Sn$_4$S$_5$Se$_3$ (Pm) (Pm ordered phase, 46% dissimilar pairs) was studied in r2SCAN+D3(BJ), where its energy relative to the Pm order with 50% unlike pairs equals 0.663 meV/atom.
Within GLLB-SC, Cd$_3$SeTe$_2$ (P3m1) (uniaxial [0001] strain of -1.2%) is found to have a theoretical smallest direct gap of 1.055 eV.
Fe2Co4InAl (R-3m) (+1.2% biaxial strain in the (0001) plane) was studied in SevenNet-l3i5 (machine-learned potential), where its volume equals 13 Å³/atom.
Within DFT (r2SCAN), InSbSe$_4$ (Cmmm) is found to have a volume of 28 Å³/atom.
Ba$_3$Mn$_2$WO$_9$ (P6$_3$/mmc) was studied in PBE+U, where its lattice constant a equals 5.808 Å and its lattice constant c equals 14.43 Å.
Li2PbSiSe4 (Pmm2) (at 2 GPa) was studied in DFT-PBE, where its theoretical band gap equals 0.0 eV.
An atomically thin sheet of BN (in-plane ε$_{xx}$ = ε$_{yy}$ = +0.8%) was studied in DFT (r2SCAN), where its electron affinity equals 0.8 eV.
Within DFT-PBEsol, HfAl$_2$ (Fd-3m) is found to have a Poisson's ratio (Hill average) of 0.189, a longitudinal speed of sound in a polycrystal of 5.820 km/s, a transverse speed of sound in a polycrystal of 3.604 km/s and an elastic Debye temperature of 459.9 K.